Calculated properties

crystal; space group; system; theory; result
HfLiRbS3; Cmcm, orthorhombic; cobalt-on-hafnium substitution (CoHf); r2SCAN with HSE06 band edges; photoluminescence linewidth at room temperature for recombination of a conduction-band electron with the defect in charge state -1 0.49 eV
CuMg2V2O8; P21/c; (001) surface, ending in O (out of VO) over O, V (out of VO) and Mg; DFT-r2SCAN; displacement of surface oxygen atoms away from the middle of the slab 0.16 angstrom
As2CuGa3Se2; P-4m2, tetragonal; magnesium-on-gallium substitution (MgGa), 2f (0.5, 0.5, 0.25), growth limit minimizing the defect's ΔHf; r2SCAN with HSE06 band edges; formation energy with the Fermi level at midgap 0.70 eV
Al4CaS7; Pmn21, orthorhombic; interstitial hydrogen atom (H(i)); r2SCAN with HSE06 band edges; "(+1/-1) defect level above the top of the valence band 2.46 eV; (+1/-1) defect level below the bottom of the conduction band 2.06 eV"